Calculated properties

| formula | system | functional | remark | C 1s binding energy (referenced to the vacuum level of the adsorbate-free surface, calibrated to one measured line) [eV] |
|---|---|---|---|---|
| bare monoclinic HfO2(001) | C atom (bonded to 3 H and Si; one of 3 alike) of intact adsorbed SiMe3Cl, coverage 0.95 per nm² | HSE06 ΔSCF on r²SCAN+rVV10 geometries | its lab check passed, but had no case like this; the surface is metastable, as it has a lower form; at best metastable, as a reacted form is lower; a bond of the surface opens | 290.41 |